| compound | symmetry | method | result |
|---|---|---|---|
| Na$_2$UNpN$_4$ | P2/m, monoclinic | r2SCAN meta-GGA | hole effective mass along the b axis 0.97 mₑ |
| TaSe$_2$ | Pm, monoclinic | r²SCAN+rVV10 | hole effective mass along the b axis 0.60 mₑ; m*$_h$,a 2.3 mₑ; hole effective mass perpendicular to the ab plane 7.1 mₑ |
| CaNiRuO6 | C2 | r²SCAN+U | Ni local moment 0.08 μB; Ru local moment 0.97 μB |
| NaVO$_2$F$_2$ | P2$_1$, monoclinic | r2SCAN meta-GGA | elastic constant C$_{11}$ 86.4 GPa; elastic constant C$_{12}$ 43.8 GPa; elastic constant C$_{13}$ 14.8 GPa; elastic constant C$_{22}$ 120 GPa; elastic constant C$_{23}$ 29.0 GPa; elastic constant C$_{33}$ 82.4 GPa |
| TaNbVO$_6$ | P-31c, trigonal | r²SCAN+U | mean Bader atomic volume of tantalum 9.0 Å3; mean Bader atomic volume of niobium 9.1 Å3; mean Bader atomic volume of vanadium 9.1 Å3; mean Bader atomic volume of oxygen 12.2 Å3 |
| Sc$_4$Pt$_2$Au | R-3m, rhombohedral | r2SCAN meta-GGA | total DOS at the Fermi energy calculated with SOC 0.69 per eV per atom |
| Sr2Pt5Si3 | Ibam | r2SCAN meta-GGA | ratio of absorption cross-section to particle volume for a small sphere suspended in water at wavelengths of 400 to 700 nm 24 μm²/μm³; ratio of absorption cross-section to particle volume for a small sphere suspended in water at wavelengths of 700 to 1350 nm 4.8 μm²/μm³ |
| SrHfCu$_4$Al$_2$ | P-6m2, hexagonal | r2SCAN meta-GGA | real part of the dielectric constant at a wavelength of 633 nm 0.08; imaginary part of the relative permittivity at 633 nm 15 |
| Sr$_2$Cu$_3$O$_4$Br$_2$ | I4/mmm, tetragonal | r2SCAN meta-GGA | bulk modulus K 63 GPa |
| Tl$_2$CoCr$_2$Se$_6$ | C2/m, monoclinic | r2SCAN meta-GGA | mean Bader atomic volume of thallium 29.5 Å3; mean Bader atomic volume of cobalt 10.5 Å3; mean Bader atomic volume of chromium 10.7 Å3; mean Bader atomic volume of selenium 27.6 Å3 |
| Cs$_3$Sn$_2$I$_4$Cl$_3$ | Imm2, orthorhombic | r²SCAN+rVV10 | theoretical smallest direct band-gap energy E$_g$,dir 0.91 eV; theoretical electronic band gap E$_g$ with SOC included 0.80 eV |
| CaHg3F8 | Pm-3m | r2SCAN meta-GGA | V/N 14.1 A^3/atom |